GaAs, boron replacing gallium neighboring oxygen replacing arsenic, net charge -1 e by r²SCAN (remark: such values missed their lab check; one k-point can split like atoms by about 0.3 eV) -> initial-state As 3d binding-energy shift from the perfect crystal (mean over 2 atoms 2.9 Å from the defect's centre) -0.12 eV, initial-state As 3d binding-energy shift from the perfect crystal (one atom 3.4 Å from the defect's centre) -0.76 eV, initial-state As 3d binding-energy shift from the perfect crystal (mean over 2 atoms 3.7 Å from the defect's centre) -0.21 eV, initial-state As 3d binding-energy shift from the perfect crystal (mean over 2 atoms 3.9 Å from the defect's centre) -0.16 eV, initial-state As 3d binding-energy shift from the perfect crystal (one atom 4.4 Å from the defect's centre) -0.04 eV, initial-state As 3d binding-energy shift from the perfect crystal (one atom 4.6 Å from the defect's centre) -0.19 eV